gaseous VO(OiPr)⁻, quartet, anion of: isopropoxooxovanadium
functional: PBE0-D3(BJ)//ωB97X-D3(BJ)
remark: the doublet is spin-contaminated, so the true gap may differ much
electronic energy difference E(doublet) − E(quartet): 0.47 eV

gaseous Rh(EtCp)⁻, quartet, anion of: (ethylcyclopentadienyl)rhodium
functional: r2SCAN-D4//ωB97X-D3(BJ)
remark: the doublet is spin-contaminated, so the true gap may differ much
electronic energy difference E(doublet) − E(quartet): 0.41 eV

gaseous MoF2(OH), name: difluoro(hydroxo)molybdenum
functional: ωB97M-V//ωB97X-D3(BJ)
remark: the doublet is spin-contaminated, so the true gap may differ much
electronic energy difference E(doublet) − E(quartet): 0.56 eV

gaseous CoI⁺, quartet, cation of: cobalt monoiodide
functional: r2SCAN-D4//ωB97X-D3(BJ)
remark: the doublet is spin-contaminated, so the true gap may differ much; an electronic state is unsure
electronic energy difference E(doublet) − E(quartet): 0.59 eV

gaseous ReOCl⁺, quartet, cation of: chlorooxorhenium
functional: B2GP-PLYP-D3(BJ)//ωB97X-D3(BJ)
remark: the doublet is spin-contaminated, so the true gap may differ much
electronic energy difference E(doublet) − E(quartet): 0.27 eV

gaseous TaF(OH), name: fluoro(hydroxo)tantalum
functional: ωB97M-V//ωB97X-D3(BJ)
remark: the doublet is spin-contaminated, so the true gap may differ much; a ground state's spin is unsure
electronic energy difference E(doublet) − E(quartet): -0.16 eV

gaseous W(NtBu)⁻, quartet, anion of: (tert-butylimido)tungsten
functional: ωB97M-V//ωB97X-D3(BJ)
remark: the doublet is spin-contaminated, so the true gap may differ much
electronic energy difference E(doublet) − E(quartet): 0.39 eV

gaseous RuF3, name: ruthenium trifluoride
functional: PBE0-D3(BJ)//ωB97X-D3(BJ)
electronic energy difference E(doublet) − E(quartet): 0.51 eV

gaseous WCl4⁻, quartet, anion of: tungsten tetrachloride
functional: B2GP-PLYP-D3(BJ)//ωB97X-D3(BJ)
remark: the doublet is spin-contaminated, so the true gap may differ much
electronic energy difference E(doublet) − E(quartet): 0.27 eV

gaseous Mo(EtCp)(NO)⁻, quartet, anion of: (ethylcyclopentadienyl)(nitrosyl)molybdenum
functional: ωB97M-V//ωB97X-D3(BJ)
remark: the doublet is spin-contaminated, so the true gap may differ much
electronic energy difference E(doublet) − E(quartet): 0.41 eV

gaseous MoMeF3⁻, quartet, anion of: trifluoro(methyl)molybdenum
functional: ωB97M-V//ωB97X-D3(BJ)
electronic energy difference E(doublet) − E(quartet): 0.21 eV

gaseous WH4⁻, quartet, anion of: tungsten tetrahydride
functional: r2SCAN-D4//ωB97X-D3(BJ)
remark: the doublet is spin-contaminated, so the true gap may differ much
electronic energy difference E(doublet) − E(quartet): 0.32 eV

gaseous FeF(CO)3, name: tricarbonylfluoroiron
functional: B2GP-PLYP-D3(BJ)//ωB97X-D3(BJ)
remark: a ground state's spin is unsure; spin-contaminated
electronic energy difference E(doublet) − E(quartet): 0.43 eV

gaseous MoCpMe⁺, quartet, cation of: (cyclopentadienyl)(methyl)molybdenum
functional: B2GP-PLYP-D3(BJ)//ωB97X-D3(BJ)
electronic energy difference E(doublet) − E(quartet): 0.32 eV

gaseous Mo(MeCp)(NO)⁻, quartet, anion of: (methylcyclopentadienyl)(nitrosyl)molybdenum
functional: r2SCAN-D4//ωB97X-D3(BJ)
remark: the doublet is spin-contaminated, so the true gap may differ much
electronic energy difference E(doublet) − E(quartet): 0.32 eV

gaseous WCl2(OH), name: dichloro(hydroxo)tungsten
functional: PBE0-D3(BJ)//ωB97X-D3(BJ)
remark: the doublet is spin-contaminated, so the true gap may differ much
electronic energy difference E(doublet) − E(quartet): 0.47 eV

gaseous Fe(CO)3(NCMe)⁺, quartet, cation of: (acetonitrile)tricarbonyliron
functional: B2GP-PLYP-D3(BJ)//ωB97X-D3(BJ)
remark: a ground state's spin is unsure
electronic energy difference E(doublet) − E(quartet): -0.13 eV

gaseous Nb(NtBu), name: (tert-butylimido)niobium
functional: B2GP-PLYP-D3(BJ)//ωB97X-D3(BJ)
remark: the doublet is spin-contaminated, so the true gap may differ much
electronic energy difference E(doublet) − E(quartet): 0.14 eV

gaseous Ti(OEt), name: ethoxotitanium
functional: B2GP-PLYP-D3(BJ)//ωB97X-D3(BJ)
remark: the doublet is spin-contaminated, so the true gap may differ much; a ground state's spin is unsure
electronic energy difference E(doublet) − E(quartet): 0.01 eV

gaseous Fe(PF3)⁻, quartet, anion of: (trifluorophosphine)iron
functional: PBE0-D3(BJ)//ωB97X-D3(BJ)
remark: the doublet is spin-contaminated, so the true gap may differ much
electronic energy difference E(doublet) − E(quartet): 0.43 eV

gaseous PtS⁺, quartet, cation of: platinum monosulfide
functional: r2SCAN-D4//ωB97X-D3(BJ)
remark: the doublet is spin-contaminated, so the true gap may differ much
electronic energy difference E(doublet) − E(quartet): 0.07 eV

gaseous CoCl⁻, quartet, anion of: cobalt monochloride
functional: ωB97M-V//ωB97X-D3(BJ)
remark: the doublet is spin-contaminated, so the true gap may differ much
electronic energy difference E(doublet) − E(quartet): 0.41 eV

gaseous MoCl(CO)2, name: dicarbonylchloromolybdenum
functional: B2GP-PLYP-D3(BJ)//ωB97X-D3(BJ)
remark: a ground state's spin is unsure
electronic energy difference E(doublet) − E(quartet): -0.02 eV

gaseous CoCl2(PMe3), name: dichloro(trimethylphosphine)cobalt
functional: r2SCAN-D4//ωB97X-D3(BJ)
remark: the doublet is spin-contaminated, so the true gap may differ much
electronic energy difference E(doublet) − E(quartet): 0.11 eV

gaseous TaCl2I⁻, quartet, anion of: dichloroiodotantalum
functional: ωB97M-V//ωB97X-D3(BJ)
electronic energy difference E(doublet) − E(quartet): 0.22 eV

gaseous Fe(NO), name: nitrosyliron
functional: ωB97M-V//ωB97X-D3(BJ)
remark: the doublet is spin-contaminated, so the true gap may differ much; a ground state's spin is unsure; spin-contaminated
electronic energy difference E(doublet) − E(quartet): -0.10 eV

gaseous Co(acac)⁺, quartet, cation of: (acetylacetonato)cobalt
functional: ωB97M-V//ωB97X-D3(BJ)
electronic energy difference E(doublet) − E(quartet): 0.49 eV

gaseous IrI⁻, quartet, anion of: iridium monoiodide
functional: PBE0-D3(BJ)//ωB97X-D3(BJ)
remark: a ground state's spin is unsure
electronic energy difference E(doublet) − E(quartet): 0.09 eV

gaseous TaClBr2⁻, quartet, anion of: dibromochlorotantalum
functional: PBE0-D3(BJ)//ωB97X-D3(BJ)
electronic energy difference E(doublet) − E(quartet): 0.39 eV

gaseous Co(tBu-dad), name: (1,4-di-tert-butyl-1,4-diazabutadiene)cobalt
functional: PBE0-D3(BJ)//ωB97X-D3(BJ)
remark: the doublet is spin-contaminated, so the true gap may differ much; a ground state's spin is unsure
electronic energy difference E(doublet) − E(quartet): 0.02 eV

gaseous Ru(OMe), name: methoxoruthenium
functional: PBE0-D3(BJ)//ωB97X-D3(BJ)
remark: the doublet is spin-contaminated, so the true gap may differ much
electronic energy difference E(doublet) − E(quartet): 0.55 eV

gaseous TiCl, name: titanium monochloride
functional: ωB97M-V//ωB97X-D3(BJ)
remark: the doublet is spin-contaminated, so the true gap may differ much
electronic energy difference E(doublet) − E(quartet): 0.30 eV